ordered Ta0.5Nb0.5P (#156) by r²SCAN → mean carrier speed at the Fermi energy 2.383 10⁵ m/s
H12CuSnN2O6 (#2) by SevenNet-0+D3(BJ) (machine-learned potential) → formation energy per atom -0.93 eV/atom
Cs3Mg2MnF9 (#194) by PBE+U → magnetization M 0.33 μB per atom
CsInHf2O6 (#123), at 9 GPa by HSE06@PBE → computed direct band gap 1.887 eV
HfZrS4 (P-4m2) by HSE06@PBE → computed energy gap 1.75 eV
ordered Al0.25Ga0.75P (#215), +3% biaxial strain in the (001) plane by GGA-PBEsol → computed energy gap 1.05 eV
GeZr4O10 (I4/mmm) by MACE-MPA-0 (machine-learned potential) → minimum optical phonon frequency ω_min at the Γ point (imaginary modes negative) -221.5 cm-1
Cd5ZnSSe5 (#6), +3.6% uniaxial strain along [010], other dimensions held by GGA-PBE → computed energy gap 0.45 eV
Na8InHg3Pb4 (#187), +1.5% biaxial strain in the (0001) plane by r²SCAN → electronic density of states near the Fermi level (within about 0.4 eV) 0.273 states/eV per atom
CoPt2Ni (Pmmm), -1.5% biaxial strain in the (100) plane by EAM (force field) → volume 12.6 Å^3/atom
ScNbO4 (#65), +1.5% uniaxial strain along [100] by GGA-PBE → d_max from Nb to its first coordination shell 2.025 Å, average Poisson strain -0.203 %
Li5HfNAs2 (#123) by LDA → volume 14.2 Å^3/atom